DFT results

Formula  Space group  Method  Result
Ba2ZnSbSe5  Cmc21  r²SCAN+rVV10  Zn–Se nearest-neighbor distance 2.38 angstrom; Sb–Se nearest-neighbor distance 2.66 angstrom; Ba–Se nearest-neighbor distance 3.17 angstrom
CsRbNpBr$_6$  P$\bar{3}$1c, #163  r²SCAN+U  Np–Br nearest-neighbor distance 2.78 angstrom; Rb–Br nearest-neighbor distance 3.50 angstrom; Cs–Br nearest-neighbor distance 3.65 angstrom
LiScGeSe3  P21/m  r²SCAN+rVV10  Ge–Se nearest-neighbor distance 2.52 angstrom; Sc–Se nearest-neighbor distance 2.69 angstrom; Li–Se nearest-neighbor distance 2.70 angstrom
Ca$_2$ScPaN$_4$  P2/m, #10  DFT-r2SCAN  Pa–N nearest-neighbor distance 2.25 angstrom; Sc–N nearest-neighbor distance 2.28 angstrom; Ca–N nearest-neighbor distance 2.51 angstrom
Y$_2$Rh$_2$Ga  C2/c, #15  DFT-r2SCAN  Rh–Ga nearest-neighbor distance 2.53 angstrom; Y–Rh nearest-neighbor distance 2.84 angstrom
Tl(NH3)2Br  C2/c  r²SCAN+rVV10  N–H nearest-neighbor distance 1.01 angstrom; H–Br nearest-neighbor distance 2.59 angstrom; Tl–N nearest-neighbor distance 2.60 angstrom
C12H11NO3  P-1  r²SCAN+rVV10  H–O nearest-neighbor distance 1.00 angstrom; C–H nearest-neighbor distance 1.08 angstrom; C–O nearest-neighbor distance 1.23 angstrom; shortest C–C bond length 1.38 angstrom; C–N nearest-neighbor distance 1.38 angstrom
Nb$_4$Mn$_3$Ru  Pmmm, #47  DFT-r2SCAN  Nb–Mn nearest-neighbor distance 2.59 angstrom; Nb–Ru nearest-neighbor distance 2.67 angstrom
Mg$_5$Zn$_2$Ga$_5$  C2/m, #12  DFT-r2SCAN  Zn–Ga nearest-neighbor distance 2.51 angstrom; shortest Ga–Ga bond length 2.65 angstrom; Mg–Ga nearest-neighbor distance 2.83 angstrom; Mg–Zn nearest-neighbor distance 2.87 angstrom
MgTiCu4  P4/mmm  DFT-r2SCAN  shortest Cu–Cu bond length 2.52 angstrom; Ti–Cu nearest-neighbor distance 2.61 angstrom; Mg–Cu nearest-neighbor distance 2.69 angstrom
V$_3$MoRu$_2$  Cmmm, #65  DFT-r2SCAN  V–Mo nearest-neighbor distance 2.58 angstrom; V–Ru nearest-neighbor distance 2.59 angstrom
Sc$_5$As$_4$Se  I4/m, #87  DFT-r2SCAN  Sc–As nearest-neighbor distance 2.69 angstrom; Sc–Se nearest-neighbor distance 2.73 angstrom
NaCuSnCl6  P-31c  r²SCAN+rVV10  Sn–Cl nearest-neighbor distance 2.46 angstrom; Cu–Cl nearest-neighbor distance 2.50 angstrom; Na–Cl nearest-neighbor distance 2.78 angstrom
KSbPo2  C2/c  r²SCAN+rVV10  Sb–Po nearest-neighbor distance 2.91 angstrom; K–Po nearest-neighbor distance 3.48 angstrom
TmNi4As2  P4_2/mnm  DFT-r2SCAN  Ni–As nearest-neighbor distance 2.37 angstrom; Tm–As nearest-neighbor distance 2.85 angstrom
Y$_{20}$Si$_{12}$C  P2/m, #10  DFT-r2SCAN  Y–C nearest-neighbor distance 2.46 angstrom; Y–Si nearest-neighbor distance 2.91 angstrom
Bi$_2$HgF$_{12}$  P$\bar{1}$, #2  r²SCAN+rVV10  Bi–F nearest-neighbor distance 1.96 angstrom; Hg–F nearest-neighbor distance 2.27 angstrom
MnFeI$_6$  C2/m, #12  r²SCAN+U+rVV10  Fe–I nearest-neighbor distance 2.77 angstrom; Mn–I nearest-neighbor distance 2.79 angstrom
CdZnO2  Cmc21  DFT-r2SCAN  Zn–O nearest-neighbor distance 1.96 angstrom; Cd–O nearest-neighbor distance 2.21 angstrom
Ti6Co5Cu  Immm  DFT-r2SCAN  Ti–Co nearest-neighbor distance 2.59 angstrom; Ti–Cu nearest-neighbor distance 2.61 angstrom
PdTe2  Pnma  r²SCAN+rVV10  Pd–Te nearest-neighbor distance 2.68 angstrom
ordered Hf$_{0.25}$Ti$_{0.75}$  P6$_3$/mmc, #194  DFT-r2SCAN  shortest Ti–Ti bond length 2.90 angstrom; Hf–Ti nearest-neighbor distance 2.97 angstrom
CaMn$_4$O$_8$  P$\bar{1}$, #2  r²SCAN+U  Mn–O nearest-neighbor distance 1.88 angstrom; Ca–O nearest-neighbor distance 2.35 angstrom
Pb$_2$Bi$_2$NiTi$_3$O$_{12}$  P1, #1  r²SCAN+U  Ti–O nearest-neighbor distance 1.74 angstrom; Ni–O nearest-neighbor distance 1.98 angstrom; Bi–O nearest-neighbor distance 2.15 angstrom; Pb–O nearest-neighbor distance 2.41 angstrom